DFT results

We ran DFT (r2SCAN) on orthorhombic Sc2InSe4 (Cmcm, No. 63) and found that its mean atomic volume is 24 A^3/atom.

When Bi2SnSe4 (R-3m) is calculated with vdW-DF3-opt2, the mass per unit volume is 7.14 g/cm^3 and the energy relative to competing phases is -1 meV atom⁻¹.

We ran DFT (r2SCAN) on the (111) facet of triclinic MgNb4O10 (P1, No. 1) (remark: may be polar) and found that its surface energy σ is 1.2 J/m^2.

We ran hybrid DFT (HSE06) on monoclinic Sr7ScRh8Te8O48 (C2, No. 5) and found that its calculated band gap is 0.3 eV.

When orthorhombic YPdCd2 (Cmcm, No. 63) is calculated with DFT (r2SCAN), the mean atomic volume is 22 A^3/atom.

We ran rev-vdW-DF2 on cubic Ba (Fm-3m, No. 225) and found that its E_f is 0.0 eV/atom.

We ran RPBE on the (11-20) facet of hexagonal PdTl (P6_3/mmc, No. 194) (remark: relaxed again to a volume 8% larger than its try's) and found that its DFT-RPBE adsorption energy E_ads of H is -0.23 eV, its RPBE E_ad(OH) is 0.27 eV and its RPBE adsorption energy difference ΔE_H − ΔE_OH is -0.50 eV.

We ran r2SCAN+rVV10 on Y2GaTe (Cmcm) and found that its B_0 is 69 GPa.